Formula; Space group; Case; Method; Remark; Result
L12 Pd3Cr; -; +6.75% shear strain between [110] and [001]; HSE06 hybrid DFT; not the ground state; min. optical phonon freq. at Γ (imag. as negative) 121.0 cm⁻¹
Zn2Ba2As2O; #139; -; MACE-MPA-0 (machine-learned potential); -; min. optical phonon freq. at Γ (imag. as negative) -94.15 cm⁻¹
PdAu2Zn2; R-3m; -; HISS; -; min. optical phonon freq. at Γ (imag. as negative) 94.57 cm⁻¹
Y2C3N6; #12; +2.4% biaxial strain in the (001) plane; r2SCAN meta-GGA; -; "min. optical phonon freq. at Γ (imag. as negative) 103.0 cm⁻¹; one-third of the trace of the high-frequency dielectric tensor 4.110; directionally averaged long-wavelength refractive index 2.027"
AlZnTi; #187; on the lattice of TiZnGa; HSE06 hybrid DFT; -; min. optical phonon freq. at Γ (imag. as negative) 102.2 cm⁻¹
NiRhNb; #107; -; DFT (PBEsol); -; min. optical phonon freq. at Γ (imag. as negative) 173.2 cm⁻¹
Sn2AlZn3Y3La3; #44; on the lattice of La3Y3Zn3AlGa2; r2SCAN meta-GGA; -; min. optical phonon freq. at Γ (imag. as negative) 35.23 cm⁻¹
inverse Heusler AlFeMn2; #216; on the lattice of Mn2FeGa; DFT (PBEsol); doubtful; min. optical phonon freq. at Γ (imag. as negative) 196.5 cm⁻¹